We ran harmonic transition-state theory on rev-vdW-DF2 on the reaction Rh(EtCp)(chd)* → Rh(cyclo[CH2CHCHCHCHCH])(EtCp)* + H* on Rh(211) precovered with 7.9 O per nm² (1.78 nm² cell, chd: 1,3-cyclohexadiene) (remark: this method missed its lab check on clean surfaces' barriers; the layer rearranges into a higher form than its reference, and a lower one may exist; an adsorbate's ring lies on the surface, and has nearly left its metal; may be too fast, as any rise to the separated fragments isn't counted) and found that its log10 k_f(200 °C) in s⁻¹ is 2.4, its log10 k_f(300 °C) in s⁻¹ is 4.3 and its log10 k_f(400 °C) in s⁻¹ is 5.6.
We ran DFT (PBEsol) on IrAl (CsCl prototype), Σ3 (112)[1-10] symmetric tilt grain boundary, Mg on Ir site (Γ = 1/0.88 atoms/nm²) (remark: not checked against measurements) and found that its Rice-Wang change in work of separation per solute atom, solute at its most stable site on either fracture surface (negative if embrittling) is -2.20 eV.
When Na on Al's site in α-Al2O3 in R-3c (net spin 3 μB at charge +1 and 2 μB at charge 0) is calculated with DD-r2SCAN (remark: the spin is unsure), the donor level (+1/0) above E_v is 1.79 eV and the donor level (+1/0) below E_c is 8.36 eV.
We ran DD-r2SCAN on Cd on C's site in C in Fd-3m (net spin 1 μB at charge -1 and 0 μB at charge -2) (remark: such values missed their lab check) and found that its photoluminescence linewidth at 0 K for recombination of a conduction-band electron with the defect in charge state -1 is 0.18 eV and its spectral width of the emission at T = 0 K (h⁺ capture, initial q = -2) is 0.19 eV.
When Sc on Hf's site next to W on Hf's site in monoclinic HfO2 in P21/c (charge 0, spin 1/2, about C1 symmetry, nucleus: Hf with 7 O at 2.04 to 2.29 Å, 3.39 Å from the atom with the most spin) is calculated with r2SCAN on HSE06 geometries (remark: hardly checked against measurements for such a metal; the isotropic part lacks core polarization), the Hf-177 isotropic HFCC is 5.05 MHz and the dipolar ¹⁷⁷Hf hyperfine coupling constant T (A∥ = a_iso + 2T) is 0.68 MHz.
When the etch step (*O)(*Si)(*SiCl)SiCl + Cl(g) → (*Si)(*SiCl)SiCl2 + *O• (Cl• breaking the Si-O back bond, from the Si side; O inserted in one of its back bonds) on Cl-terminated Si(100)-(2×1) (one Cl per dimer atom) (1.18 nm² slab model) is calculated with r2SCAN+rVV10 (remark: other bonds change too; without the halogen atom's spin-orbit coupling), the ΔZPE_rxn (separated reactants → product) is 0.00 eV.
We ran rev-vdW-DF2 on scission of RuH* into Ru* and H* on a RuAl(110) surface exposing both Al and Ru (remark: this method puts whole depositions too far uphill) and found that its reaction energy relative to isolated adsorbed species, without coadsorbate interactions is -0.38 eV.
We ran G0W0@ωB97X-D3(BJ)//ωB97X-D3(BJ) on gaseous ZnCp2 (name: bis(cyclopentadienyl)zinc) (remark: not checked against measurements) and found that its ionisation energy of occupied level 2, counted from the highest, degenerate levels grouped is 8.4 eV, its ionisation energy of occupied level 3, counted from the highest, degenerate levels grouped is 9.0 eV, its ionisation energy of occupied level 4, counted from the highest, degenerate levels grouped is 12.4 eV, its ionisation energy of occupied level 5, counted from the highest, degenerate levels grouped is 12.4 eV, its ionisation energy of occupied level 6, counted from the highest, degenerate levels grouped is 13.2 eV and its ionisation energy of occupied level 7, counted from the highest, degenerate levels grouped is 13.8 eV.
When a vacant Sb lattice site in AlSb (defect charge +1, carrier-phonon scattering not included) is calculated with r2SCAN + T-matrix and Boltzmann transport (remark: this method missed its lab check on dopants that give free carriers; the defect's scattering is probably a little low; a lower structure may have been missed; this charge state may not be the stable one), the critical defect concentration for a 10% drop in κ_L at 300 K is 1.1e+18 cm^-3 and the critical defect concentration for a 50% drop in κ_L at 300 K is 1.6e+19 cm^-3.
We ran r2SCAN+rVV10 on the band of the antisymmetric C-H stretch of CH2 bonded to C and Si (one mode per cell) at the reacting site after the step N-H* + Si(nPr)(OMe)3 → N-Si(nPr)(OMe)2* + MeOH on NH2/NH-terminated β-Si3N4(0001) (6.0 NH2 nm⁻², 6.0 NH nm⁻²) (A_cell = 1.5 nm²) (remark: such values missed their lab check in r2SCAN+rVV10; the product may have lower forms) and found that its ω_harm is 3017 cm^-1, its anharmonic wavenumber ν̃_anh (Morse approximation) is 2887 cm^-1 and its vibrational wavenumber in the harmonic approximation with hydrogen exchanged for deuterium is 2233 cm^-1.
We ran r2SCAN+rVV10 on the reaction O-BBr2* + H2O → O-BBr(OH)* + HBr (co-reactant's ligand exchange; following O-H* + BBr3 → O-BBr2* + HBr; the grafted B is bonded to one O of the surface) on (101) face of α-cristobalite (SiO2) bearing 4.9 single silanols (≡Si–OH) per square nanometre (lateral cell size 1.63 nm²) (remark: this method missed its lab check on barriers) and found that its activation energy from the adsorbed state is 0.43 eV, its relative energy of the TS (separated reactants = 0) is -0.74 eV, its activation barrier for the reverse reaction, starting from the adsorbed products is 0.28 eV and its overall energy barrier including desorption (largest rise from any state to a subsequent one) is 0.56 eV.
When Ru(tmm)(CO)3 adsorbed on Ru(10-15) precovered with 8.9 NH per nm² (1.69 nm² cell, tmm: trimethylenemethane) is calculated with optB88-vdW//rev-vdW-DF2 (remark: the same calculation in rev-vdW-DF2 missed its lab check on clean surfaces; it may split as it lands), the shift in adsorption energy vs. the clean surface (positive if weaker) is 2.74 eV.